Formula & Symmetry & System & Functional & Remark & Shortest Ga-Sb bond length at the Sb core [Å] & d$_{max}$(Ga–Sb) at the Sb core [Å] & Length of the shortest antimony-antimony bond at the Sb core [Å] & d$_{max}$(Sb–Sb) at the Sb core [Å] \\
\hline
gallium antimonide & #216 & interstitial-type Frank partial dislocation, b = 1/3⟨111⟩, line direction ⟨110⟩, stacking fault on (111), lowest-energy core structure found, dislocation dipole array with core separation 22 Å & DFT (r2SCAN) & not checked against measurements; the cell has little or no gap, so it may not be converged & 2.56 & 3.18 & 2.90 & 2.99 \\